Computed values

ordered CdSnAs1.5P0.5 (310) in C2, monoclinic / DFT (r2SCAN) / E_surf: 0.6 J/m2
norsethite BaC2MgO6 (01-18) in R-3c, rhombohedral / DFT (r2SCAN) / E_surf: 0.4 J/m2
MnP-type PdSi (011) / DFT (r2SCAN) / E_surf: 1.2 J/m2
tantalum iron arsenide (TaFeAs) in Pnma, orthorhombic, (110) face / DFT (r2SCAN) / E_surf: 1.5 J/m2